| Compound | Symmetry | System | Method | Remark | Emission width at 0 K (hole capture at charge -2) [eV] |
|---|---|---|---|---|---|
| monoclinic HfO2 | P21/c | Si on Hf's site next to a vacancy of O, on the O site with 3 Hf neighbours at a mean 2.08 Å, net spin 1 μB at charge -1 and 0 μB at charge -2 | HSE | the host also self-traps holes; such values missed their lab check | 0.46 |